Relaxed structures from a DFT study of HCl adsorbed on Si-terminated TaSi2(10-12) precovered with 5.9 Si per nm²

They can include metastable forms and reference structures, such as a clean host or a free molecule. Learned potentials proposed many of the starting structures, and made any amorphous part.

A slab (ClHSi69Ta27), relaxed in rev-vdW-DF2 with the first 45 atoms held:
98
Lattice="14.3049 0 0 -4.6427 10.6756 0 0 0 25" pbc="T T F"
Si 10.787 1.638 6
Si 6.519 2.264 6.038
Si -0.298 5.197 6
Si 9.74 5.822 6.038
Si 2.923 8.755 6
Si -1.344 9.381 6.038
Si 13.721 0.529 6.488
Si 2.636 4.087 6.488
Si 5.857 7.646 6.488
Ta 8.317 0.564 6.88
Si 4.068 1.101 6.86
Ta 11.538 4.123 6.88
Si 7.289 4.66 6.86
Ta 0.454 7.681 6.88
Si 10.509 8.218 6.86
Ta 0.257 3.004 7.31
Ta 3.478 6.563 7.31
Ta 6.698 10.121 7.31
Ta 1.67 0.107 7.74
Ta 4.891 3.665 7.74
Ta 8.112 7.224 7.74
Si 9.069 3.049 7.759
Si -2.015 6.607 7.759
Si 1.205 10.166 7.759
Si 12.182 1.921 8.132
Si 1.098 5.48 8.132
Si 4.319 9.038 8.132
Si 6.761 2.045 8.581
Si 2.493 2.671 8.62
Si 9.981 5.604 8.581
Si 5.714 6.229 8.62
Si -1.103 9.162 8.581
Si 8.935 9.788 8.62
Si 9.695 0.936 9.069
Si -1.389 4.494 9.069
Si 1.831 8.053 9.069
Si 0.042 1.508 9.442
Si 3.263 5.067 9.442
Si 6.483 8.625 9.442
Ta 4.291 0.971 9.461
Ta 7.512 4.53 9.461
Ta 10.733 8.088 9.461
Ta 10.536 3.411 9.891
Ta -0.548 6.97 9.891
Ta 2.672 10.528 9.891
Ta 11.942 0.504 10.316
Si 5.057 3.453 10.31
Ta 0.866 4.061 10.349
Si 8.279 7.015 10.326
Ta 4.083 7.627 10.314
Si -2.829 10.559 10.29
Si 8.166 2.315 10.718
Si 11.405 5.867 10.702
Si 0.309 9.42 10.704
Si 2.747 2.486 11.166
Si 12.774 3.035 11.18
Si 5.979 6.043 11.201
Si 1.686 6.636 11.179
Si 9.188 9.578 11.176
Si 4.896 10.173 11.192
Si -2.203 8.459 11.644
Si 5.658 1.329 11.66
Si 8.883 4.888 11.715
Ta 0.331 1.378 12.006
Ta 6.737 8.537 12.005
Ta 3.506 4.971 12.095
Si 10.354 1.939 12.175
Si -0.709 5.495 12.156
Si 2.502 9.039 12.21
Ta 3.257 0.27 12.381
Ta 6.512 3.814 12.422
Ta 9.736 7.375 12.445
Ta 11.14 4.453 12.835
Ta 7.882 0.92 12.868
Si 4.241 7.447 12.925
Ta 0.014 8.019 12.872
Si 12.044 0.278 12.981
Si 1.084 3.891 13.081
Si 4.243 2.7 13.252
Si 7.475 6.272 13.309
Si -3.656 9.784 13.353
Si 1.704 6.253 13.623
Si -2.252 6.821 13.583
Si -1.239 2.945 13.676
Si 8.902 3.309 13.726
Si 5.15 10.077 13.723
Si 0.917 10.379 13.659
Si 1.8 1.814 14.173
Si 4.902 5.237 14.256
Si 8.263 8.622 14.253
Si 13.772 0.705 14.66
Si 6.76 2.357 14.739
Si 5.842 7.948 14.68
Si -1.468 9.449 14.664
Si 3.89 1.107 15.113
Si 7.033 4.709 15.188
H 1.827 8.158 15.613
Cl 2.453 8.646 16.655

A slab (ClHSi69Ta27), relaxed in rev-vdW-DF2 with the first 45 atoms held:
98
Lattice="14.3049 0 0 -4.6427 10.6756 0 0 0 25" pbc="T T F"
Si 10.787 1.638 6
Si 6.519 2.264 6.038
Si -0.298 5.197 6
Si 9.74 5.822 6.038
Si 2.923 8.755 6
Si -1.344 9.381 6.038
Si 13.721 0.529 6.488
Si 2.636 4.087 6.488
Si 5.857 7.646 6.488
Ta 8.317 0.564 6.88
Si 4.068 1.101 6.86
Ta 11.538 4.123 6.88
Si 7.289 4.66 6.86
Ta 0.454 7.681 6.88
Si 10.509 8.218 6.86
Ta 0.257 3.004 7.31
Ta 3.478 6.563 7.31
Ta 6.698 10.121 7.31
Ta 1.67 0.107 7.74
Ta 4.891 3.665 7.74
Ta 8.112 7.224 7.74
Si 9.069 3.049 7.759
Si -2.015 6.607 7.759
Si 1.205 10.166 7.759
Si 12.182 1.921 8.132
Si 1.098 5.48 8.132
Si 4.319 9.038 8.132
Si 6.761 2.045 8.581
Si 2.493 2.671 8.62
Si 9.981 5.604 8.581
Si 5.714 6.229 8.62
Si -1.103 9.162 8.581
Si 8.935 9.788 8.62
Si 9.695 0.936 9.069
Si -1.389 4.494 9.069
Si 1.831 8.053 9.069
Si 0.042 1.508 9.442
Si 3.263 5.067 9.442
Si 6.483 8.625 9.442
Ta 4.291 0.971 9.461
Ta 7.512 4.53 9.461
Ta 10.733 8.088 9.461
Ta 10.536 3.411 9.891
Ta -0.548 6.97 9.891
Ta 2.672 10.528 9.891
Ta 11.942 0.503 10.318
Si 5.058 3.453 10.309
Ta 0.866 4.061 10.348
Si 8.279 7.015 10.326
Ta 4.083 7.626 10.315
Si -2.829 10.559 10.29
Si 8.167 2.313 10.718
Si 11.406 5.867 10.702
Si 0.308 9.42 10.704
Si 2.746 2.487 11.164
Si 12.774 3.035 11.181
Si 5.98 6.043 11.201
Si 1.685 6.632 11.18
Si 9.189 9.579 11.177
Si 4.895 10.172 11.189
Si -2.203 8.459 11.644
Si 5.658 1.327 11.658
Si 8.883 4.888 11.714
Ta 0.335 1.38 12.007
Ta 6.738 8.538 12.007
Ta 3.507 4.971 12.093
Si 10.356 1.94 12.177
Si -0.709 5.495 12.158
Si 2.498 9.038 12.209
Ta 3.256 0.273 12.379
Ta 6.513 3.812 12.42
Ta 9.736 7.375 12.446
Ta 11.139 4.453 12.835
Ta 7.88 0.919 12.871
Si 4.23 7.443 12.931
Ta 0.013 8.018 12.869
Si 12.052 0.282 12.983
Si 1.091 3.907 13.082
Si 4.245 2.701 13.247
Si 7.476 6.272 13.311
Si -3.652 9.785 13.355
Si 1.73 6.285 13.636
Si -2.251 6.82 13.583
Si -1.23 2.956 13.676
Si 8.897 3.307 13.726
Si 5.167 10.09 13.709
Si 0.914 10.374 13.657
Si 1.805 1.825 14.168
Si 4.909 5.229 14.253
Si 8.268 8.625 14.255
Si 13.779 0.709 14.66
Si 6.738 2.352 14.736
Si 5.846 7.945 14.671
Si -1.453 9.451 14.666
Si 3.893 1.111 15.112
Si 7.037 4.702 15.188
H 3.349 9.88 15.752
Cl 2.647 9.382 16.735

A slab (ClHSi69Ta27), relaxed in rev-vdW-DF2 with the first 45 atoms held:
98
Lattice="14.3049 0 0 -4.6427 10.6756 0 0 0 25" pbc="T T F"
Si 10.787 1.638 6
Si 6.519 2.264 6.038
Si -0.298 5.197 6
Si 9.74 5.822 6.038
Si 2.923 8.755 6
Si -1.344 9.381 6.038
Si 13.721 0.529 6.488
Si 2.636 4.087 6.488
Si 5.857 7.646 6.488
Ta 8.317 0.564 6.88
Si 4.068 1.101 6.86
Ta 11.538 4.123 6.88
Si 7.289 4.66 6.86
Ta 0.454 7.681 6.88
Si 10.509 8.218 6.86
Ta 0.257 3.004 7.31
Ta 3.478 6.563 7.31
Ta 6.698 10.121 7.31
Ta 1.67 0.107 7.74
Ta 4.891 3.665 7.74
Ta 8.112 7.224 7.74
Si 9.069 3.049 7.759
Si -2.015 6.607 7.759
Si 1.205 10.166 7.759
Si 12.182 1.921 8.132
Si 1.098 5.48 8.132
Si 4.319 9.038 8.132
Si 6.761 2.045 8.581
Si 2.493 2.671 8.62
Si 9.981 5.604 8.581
Si 5.714 6.229 8.62
Si -1.103 9.162 8.581
Si 8.935 9.788 8.62
Si 9.695 0.936 9.069
Si -1.389 4.494 9.069
Si 1.831 8.053 9.069
Si 0.042 1.508 9.442
Si 3.263 5.067 9.442
Si 6.483 8.625 9.442
Ta 4.291 0.971 9.461
Ta 7.512 4.53 9.461
Ta 10.733 8.088 9.461
Ta 10.536 3.411 9.891
Ta -0.548 6.97 9.891
Ta 2.672 10.528 9.891
Ta 11.942 0.504 10.318
Si 5.058 3.452 10.309
Ta 0.867 4.06 10.347
Si 8.278 7.016 10.326
Ta 4.082 7.626 10.313
Si -2.828 10.559 10.291
Si 8.166 2.316 10.718
Si 11.406 5.867 10.701
Si 0.309 9.419 10.705
Si 2.747 2.486 11.166
Si 12.773 3.034 11.177
Si 5.979 6.043 11.201
Si 1.685 6.633 11.18
Si 9.188 9.578 11.178
Si 4.895 10.171 11.192
Si -2.2 8.457 11.642
Si 5.657 1.326 11.662
Si 8.883 4.887 11.713
Ta 0.333 1.381 12.008
Ta 6.737 8.536 12.006
Ta 3.506 4.97 12.092
Si 10.355 1.939 12.179
Si -0.707 5.497 12.159
Si 2.5 9.041 12.208
Ta 3.255 0.271 12.384
Ta 6.515 3.812 12.419
Ta 9.736 7.374 12.445
Ta 11.139 4.457 12.834
Ta 7.881 0.918 12.867
Si 4.234 7.441 12.925
Ta 0.014 8.019 12.873
Si 12.043 0.279 12.98
Si 1.096 3.907 13.08
Si 4.247 2.7 13.25
Si 7.477 6.27 13.307
Si -3.651 9.777 13.358
Si 1.731 6.284 13.634
Si -2.252 6.823 13.584
Si -1.222 2.973 13.663
Si 8.909 3.309 13.729
Si 5.154 10.09 13.727
Si 0.92 10.372 13.67
Si 1.8 1.826 14.171
Si 4.907 5.227 14.25
Si 8.26 8.613 14.258
Si 13.79 0.708 14.642
Si 6.784 2.364 14.74
Si 5.834 7.95 14.674
Si -1.459 9.453 14.669
Si 3.886 1.114 15.11
Si 7.039 4.714 15.19
H 11.854 1.246 16.189
Cl 10.687 1.369 16.774

A slab (ClHSi69Ta27), relaxed in rev-vdW-DF2 with the first 45 atoms held:
98
Lattice="14.3049 0 0 -4.6427 10.6756 0 0 0 25" pbc="T T F"
Si 10.787 1.638 6
Si 6.519 2.264 6.038
Si -0.298 5.197 6
Si 9.74 5.822 6.038
Si 2.923 8.755 6
Si -1.344 9.381 6.038
Si 13.721 0.529 6.488
Si 2.636 4.087 6.488
Si 5.857 7.646 6.488
Ta 8.317 0.564 6.88
Si 4.068 1.101 6.86
Ta 11.538 4.123 6.88
Si 7.289 4.66 6.86
Ta 0.454 7.681 6.88
Si 10.509 8.218 6.86
Ta 0.257 3.004 7.31
Ta 3.478 6.563 7.31
Ta 6.698 10.121 7.31
Ta 1.67 0.107 7.74
Ta 4.891 3.665 7.74
Ta 8.112 7.224 7.74
Si 9.069 3.049 7.759
Si -2.015 6.607 7.759
Si 1.205 10.166 7.759
Si 12.182 1.921 8.132
Si 1.098 5.48 8.132
Si 4.319 9.038 8.132
Si 6.761 2.045 8.581
Si 2.493 2.671 8.62
Si 9.981 5.604 8.581
Si 5.714 6.229 8.62
Si -1.103 9.162 8.581
Si 8.935 9.788 8.62
Si 9.695 0.936 9.069
Si -1.389 4.494 9.069
Si 1.831 8.053 9.069
Si 0.042 1.508 9.442
Si 3.263 5.067 9.442
Si 6.483 8.625 9.442
Ta 4.291 0.971 9.461
Ta 7.512 4.53 9.461
Ta 10.733 8.088 9.461
Ta 10.536 3.411 9.891
Ta -0.548 6.97 9.891
Ta 2.672 10.528 9.891
Ta 11.941 0.504 10.317
Si 5.057 3.452 10.309
Ta 0.866 4.061 10.348
Si 8.278 7.016 10.325
Ta 4.083 7.627 10.316
Si -2.827 10.56 10.29
Si 8.165 2.314 10.718
Si 11.406 5.869 10.703
Si 0.308 9.419 10.706
Si 2.746 2.486 11.166
Si 12.774 3.035 11.18
Si 5.978 6.043 11.201
Si 1.684 6.633 11.181
Si 9.191 9.581 11.174
Si 4.896 10.171 11.192
Si -2.201 8.459 11.643
Si 5.657 1.325 11.662
Si 8.884 4.888 11.711
Ta 0.332 1.38 12.005
Ta 6.739 8.538 12.011
Ta 3.505 4.969 12.092
Si 10.351 1.941 12.174
Si -0.709 5.495 12.159
Si 2.498 9.042 12.209
Ta 3.257 0.272 12.381
Ta 6.514 3.813 12.419
Ta 9.736 7.375 12.439
Ta 11.139 4.454 12.834
Ta 7.88 0.919 12.871
Si 4.228 7.44 12.929
Ta 0.012 8.018 12.875
Si 12.045 0.287 12.981
Si 1.09 3.901 13.081
Si 4.245 2.699 13.25
Si 7.476 6.268 13.305
Si -3.655 9.784 13.351
Si 1.723 6.276 13.634
Si -2.256 6.822 13.586
Si -1.232 2.955 13.675
Si 8.903 3.312 13.727
Si 5.156 10.086 13.72
Si 0.916 10.371 13.671
Si 1.795 1.819 14.169
Si 4.906 5.222 14.25
Si 8.259 8.635 14.246
Si 13.775 0.705 14.66
Si 6.761 2.366 14.737
Si 5.83 7.945 14.674
Si -1.458 9.45 14.669
Si 3.881 1.111 15.112
Si 7.039 4.716 15.191
H 9.635 7.467 15.993
Cl 10.496 7.12 16.925
